{"formula": "BaSi7N10", "sg": "P1", "xc": "r2SCAN", "formation enthalpy [eV atom⁻¹]": -1.24}
{"formula": "AgCd2InS4", "sg": "Cm", "xc": "HSE06", "theoretical band gap [eV]": 1.26}
{"formula": "NaLiMgSiTe4", "sg": "I-4", "xc": "r²SCAN+rVV10", "magnetic moment per atom [μ_B/atom]": 0.00}
{"formula": "CsHS4", "sg": "P1", "xc": "r²SCAN+rVV10", "elastic shear modulus [GPa]": 8, "elastic modulus [GPa]": 19}